Simulation summary

formula; symmetry; functional; remark; electron effective mass m* [m_e]
AlSnTe3; P-31m; rMS-RPBEl; doubtful; 0.31